Calculated properties

Al3GaO6 (space group #148) | PBEsol | formation energy from the elements -2.8 eV per atom
CuAg3I4 (space group #215) | PBEsol | formation energy from the elements -0.3 eV per atom